Simulation summary

According to r²SCAN with spin–orbit coupling, p-type conduction in rhombohedral KScO2 (#166) has an absolute Seebeck coefficient S(T = 900 K) at doping level N = 1e+18 cm⁻³ of 861 μV K⁻¹, an absolute Seebeck coefficient S(T = 900 K) at doping level N = 1e+19 cm⁻³ of 663 μV K⁻¹, an absolute Seebeck coefficient S(T = 900 K) at doping level N = 1e+20 cm⁻³ of 465 μV K⁻¹ and an absolute Seebeck coefficient S(T = 900 K) at doping level N = 1e+21 cm⁻³ of 273 μV K⁻¹.